Computed values

Formula & Symmetry & Case & Functional & Remark & Result \\
\hline
(111)-oriented fcc Co surface & - & film thickness 16.0 Å & DFT (PBEsol) & - & near-Fermi-level density of states (DOS, window half-width ≈ 0.2 eV) 0.990 states/eV per atom; spin polarization near E$_F$ -69.28 %; maximum site-projected spin moment 1.808 Bohr magnetons \\
(100)-oriented NiCuAl surface & No. 44 & film thickness 5.5 Å & DFT-LDA & - & near-Fermi-level density of states (DOS, window half-width ≈ 0.2 eV) 0.560 states/eV per atom \\
Hf$_3$TiSe$_8$ & No. 12 & sheet, 1 monolayer & DFT-LDA & - & near-Fermi-level density of states (DOS, window half-width ≈ 0.2 eV) 0.118 states/eV per atom \\
PdSi & P4/nmm & (001) surface, 20.1 Å film & r2SCAN meta-GGA & doubtful & near-Fermi-level density of states (DOS, window half-width ≈ 0.2 eV) 0.253 states/eV per atom \\
(101)-oriented ThCr2Si2-type LaNi$_2$As$_2$ surface & - & film thickness 7.6 Å & r2SCAN meta-GGA & - & near-Fermi-level density of states (DOS, window half-width ≈ 0.2 eV) 0.766 states/eV per atom \\
Au4Cu & R-3m & - & DFT (PBEsol) & - & near-Fermi-level density of states (DOS, window half-width ≈ 0.2 eV) 0.283 states/eV per atom \\
(11$\bar{2}$0)-oriented hexagonal WN surface & No. 187 & film thickness 11.5 Å & WC & - & near-Fermi-level density of states (DOS, window half-width ≈ 0.2 eV) 0.500 states/eV per atom \\
Pt$_2$Al$_3$ & No. 164 & - & DFT (PBEsol) & - & near-Fermi-level density of states (DOS, window half-width ≈ 0.2 eV) 0.176 states/eV per atom \\